Computed values

Calculations on Ti2Ge in P4/nmm with LDA (VWN) (remark: doubtful: it includes the strain energy of another functional's geometry) yield a relative energy E_rel (reference: P-62m structure) of 21.24 meV per atom. With HSE06, we obtain for TiNbGe in No. 129 (remark: doubtful: it includes the strain energy of another functional's geometry) a relative energy E_rel (reference: P-62m structure) of 90.12 meV per atom.